{"compound": "NaTl₂ScF₆", "space_group": "No. 225", "method": "r2SCAN with spin-orbit coupling", "spin splitting at the valence edge in r2SCAN [meV]": 0.000, "Rashba coefficient of the valence edge in r2SCAN [eV Å]": 0.00, "spin splitting at the conduction edge in r2SCAN [meV]": 0.000, "Rashba coefficient of the conduction edge in r2SCAN [eV Å]": 0.00, "valley splitting of the valence edge in r2SCAN [meV]": 0.000}
{"compound": "CsGeF₃", "space_group": "No. 160", "method": "r²SCAN", "static permittivity": 10.8}
{"compound": "Sr₂AuSi₃", "space_group": "No. 69", "method": "r²SCAN", "net moment [μB/atom]": 0.00}
{"compound": "RbNaTa₂O₆", "space_group": "No. 25", "system": "element: Na", "method": "PBEsol, harmonic", "lowest optical phonon at Γ (negative if imaginary) by PBEsol [cm⁻¹]": 46, "highest phonon at Γ without the LO shift by PBEsol [cm⁻¹]": 884, "lowest phonon among the waves that double the cell (negative if imaginary) by PBEsol [cm⁻¹]": 45, "most imaginary phonon (negative, or 0 if there is none) by PBEsol [cm⁻¹]": 0, "top of the phonon spectrum by PBEsol [cm⁻¹]": 917, "mean phonon frequency by PBEsol [cm⁻¹]": 303}